First-principles data

According to DFT-HSE06, YAgTe2 (P-421m) has a theoretical E$_{g}$ (direct) of 1.48 eV and a theoretical E$_{gap}$ with SO coupling of 1.39 eV. According to DFT-r2SCAN, tetragonal Mg$_{3}$Ga$_{2}$P$_{4}$ (magnesium gallium phosphide) (P-42m) has a theoretical E$_{g}$ (direct) of 0.41 eV. Measurements on Li2BaGeS4 (I-42m) find a band gap of 3.66 eV (tetragonal) and a density of 3.303 g/cm³ (tetragonal, X-ray density). At the PBE0 level, tetragonal Li$_{2}$BaGeS$_{4}$ (I-42m) shows a theoretical E$_{g}$ (direct) of 3.96 eV and a D$_{calc}$ of 3.25 g/cm³. According to DFT-HSE06, RbK2TaO8 (#121) has a theoretical E$_{g}$ (direct) of 5.62 eV. According to DFT-HSE06, triclinic (NH$_{4}$)$_{3}$NaSn$_{4}$F$_{12}$ (P1) has a theoretical E$_{g}$ (direct) of 4.77 eV and a theoretical E$_{gap}$ with SO coupling of 4.74 eV. According to DFT-HSE06, LiLa3Ta2O8F4 (C2/c) has a theoretical E$_{g}$ (direct) of 6.19 eV. At the DFT-HSE06 level, tetragonal LiYH$_{4}$ (lithium yttrium hydride) (P-42c) shows a theoretical E$_{g}$ (direct) of 3.53 eV and a theoretical E$_{gap}$ with SO coupling of 3.27 eV. At the DFT-r2SCAN level, trigonal Ni$_{4}$O$_{7}$ (nickel oxide) (P3m1) shows a theoretical E$_{g}$ (direct) of 0.64 eV.